Computed values

With r2SCAN meta-GGA, we obtain for Ag8In (space group I4/mmm) a ΔHf of -0.02 eV/atom.
Calculations on chalcopyrite ZnSiP2 (space group I-42d) (-2.4% biaxial strain in the (110) plane) with N12 yield a volume of 17.8 A^3/atom.
With DFT (PBEsol), we obtain for Pd4CoNi4 (space group I4/mmm) a net magnetic moment μ of 0.69 Bohr magnetons per atom.
With r2SCAN meta-GGA, we obtain for TaTi3C4 (space group Pm-3m) a Hill-averaged Poisson ratio of 0.208, a polycrystalline longitudinal sound velocity of 8.691 km s⁻¹, a polycrystalline transverse sound velocity of 5.277 km s⁻¹ and a Debye temperature from elastic wave velocities of 794.2 K.
With DFT (PBEsol), we obtain for Cs2GeI4 (space group I4/mmm) a minimum optical phonon frequency ω_min at the Γ point (imaginary modes negative) of 30.53 cm-1.
Calculations on Ag8In3Bi (space group R3m) with AM05 (remark: doubtful: it includes the strain energy of another functional's geometry) yield a ΔHf of 0.01 eV/atom.
Calculations on Mn2HgS2Te (space group I-4m2) with PET-OMat-S (machine-learned potential) (remark: not the ground state) yield an incompressibility of 45 GPa.
Calculations on Y2Sc2O (space group P4/mmm) with MACE-MPA-0 (machine-learned potential) (remark: without LO-TO splitting) yield a highest Γ-point phonon frequency of 310 cm-1.
With N12, we obtain for GaIn5As3Sb3 (space group Pmm2) (+1.2% [100] uniaxial strain) a strain energy per atom of 0.883 meV per atom and an applied uniaxial stress (σ > 0 for tension) of 0.811 GPa.
Calculations on TiNi5 (space group P63/mmc) with HSE06 hybrid DFT yield a mean density of states in a window of roughly ±0.4 eV centred on EF of 0.749 states/eV per atom.
With HISS, we obtain for C20H16 (space group P-1) (pressure: 3 GPa) a calculated band gap of 3.89 eV.
Calculations on Al4NPAs2 (space group P-4m2) with MACE-MPA-0 (machine-learned potential) (remark: doubtful: it relaxed to a cell whose proportions differ from the given one's by over 8%) yield a volume of 18.8 A^3/atom.